DFT results

crystal & space group & case & theory & lowest r2SCAN phonon frequency among zone-center optical and cell-doubling modes [1/cm] \\
\hline
LiAg3O2 & Ibam & element: Ag & r2SCAN & 36 \\
Ag2CdO4 & I41/amd & - & r2SCAN & 21 \\
Ag3GeO4 & #2 & element: Ag & r2SCAN & 24 \\
AgZn2InTe4 & I-42m & - & r2SCAN & 33 \\
yttrium indium sulfide YInS3 & #62 & element: In & r2SCAN & 33 \\